Task: estimate the r2SCAN on rescaled RPBE geometries result for S trapped at a vacancy in nickel (Fm-3m, cubic) (ferromagnetic state) (remark: not checked against measurements; this functional tends to overestimate metals' moments).
Answer: log10 of the vacancies per host atom needed to trap half of the S (100 °C) -48.6, log10 of the vacancies per host atom needed to trap half of the S (400 °C) -28.0 and log10 of the vacancies per host atom needed to trap half of the S (800 °C) -18.5

Task: estimate the RPBE on rescaled r2SCAN geometries result for S trapped at a vacancy of V in vanadium disilicide (P6222, hexagonal) (remark: not checked against measurements).
Answer: log10 of the vacancies per host atom needed to trap half of the S (100 °C) -50.3, log10 of the vacancies per host atom needed to trap half of the S (400 °C) -28.5 and log10 of the vacancies per host atom needed to trap half of the S (800 °C) -18.3

Q: What does PBEsol on rescaled r2SCAN geometries give for S trapped at a vacancy of Si in titanium disilicide (Cmcm, orthorhombic) (most stable of the nonequivalent Si vacancy sites) (remark: not checked against measurements; includes the vacancy's move to another kind of site)?
A: The log10 of the vacancies per host atom needed to trap half of the S (100 °C) is -65.9, the log10 of the vacancies per host atom needed to trap half of the S (400 °C) is -36.7 and the log10 of the vacancies per host atom needed to trap half of the S (800 °C) is -23.2.

Q: What does r2SCAN give for S trapped at a vacancy of N in TiAlN2 (I41/amd, tetragonal) (remark: not checked against measurements; the small cell strains the interstitial, raising its energy)?
A: The log10 of the vacancies per host atom needed to trap half of the S (100 °C) is -86.7, the log10 of the vacancies per host atom needed to trap half of the S (400 °C) is -48.0 and the log10 of the vacancies per host atom needed to trap half of the S (800 °C) is -30.0.

Task: estimate the r2SCAN result for S trapped at a vacancy of Ir in iridium monosilicide (Pnma, orthorhombic) (remark: not checked against measurements).
Answer: log10 of the vacancies per host atom needed to trap half of the S (100 °C) -31.6, log10 of the vacancies per host atom needed to trap half of the S (400 °C) -17.8 and log10 of the vacancies per host atom needed to trap half of the S (800 °C) -11.5

Q: What does r2SCAN+rVV10 on rescaled r2SCAN geometries give for S trapped at a vacancy of Si in trimolybdenum silicide (Pm-3n, cubic) (remark: not checked against measurements)?
A: The log10 of the vacancies per host atom needed to trap half of the S (100 °C) is -95.7, the log10 of the vacancies per host atom needed to trap half of the S (400 °C) is -53.1 and the log10 of the vacancies per host atom needed to trap half of the S (800 °C) is -33.3.

Task: estimate the r2SCAN result for S trapped at a vacancy of Si in titanium monosilicide (Pnma, orthorhombic) (remark: not checked against measurements).
Answer: log10 of the vacancies per host atom needed to trap half of the S (100 °C) -75.7, log10 of the vacancies per host atom needed to trap half of the S (400 °C) -42.3 and log10 of the vacancies per host atom needed to trap half of the S (800 °C) -26.8

Q: What does PBEsol on rescaled r2SCAN geometries give for S trapped at a vacancy of Si in pentatitanium trisilicide (P63/mcm, hexagonal) (remark: not checked against measurements)?
A: The log10 of the vacancies per host atom needed to trap half of the S (100 °C) is -24.7, the log10 of the vacancies per host atom needed to trap half of the S (400 °C) is -14.2 and the log10 of the vacancies per host atom needed to trap half of the S (800 °C) is -9.4.